DFT results

When LaNiPtAl (No. 160) is calculated with DFT (r2SCAN), the formation energy is -0.9 eV per atom.
When CuGaF$_5$ (No. 71) is calculated with r²SCAN+U, the EFG tensor eigenvalue V$_{zz}$ for Cu is 22.5 ×10²¹ V/m², the asymmetry parameter of the electric field gradient at Cu is 0.41, the Cu quadrupolar coupling constant C$_Q$ (absolute value) is 120 MHz, the position of the highest-frequency peak in the copper NQR spectrum is 61.6 MHz, the EFG tensor eigenvalue V$_{zz}$ for Ga is -2.72 ×10²¹ V/m² and the asymmetry parameter of the electric field gradient at Ga is 0.70.
When BaVO$_2$(SeO$_3$)F (No. 61) is calculated with DFT (r2SCAN), the elastic modulus c$_{44}$ is 27.1 GPa, the elastic modulus c$_{55}$ is 27.8 GPa and the elastic modulus c$_{66}$ is 23.7 GPa.
When Cs2GeBr5F (I4mm) is calculated with r²SCAN+rVV10, the electron effective mass in the ab plane is 0.45 mₑ and the c-axis electron effective mass is 0.54 mₑ.